Simulation summary

formula, symmetry, case, functional, surface energy [J/m²]
HfZrNiP, P21/m, "(100) surface, no spin", r2SCAN meta-GGA, 2.1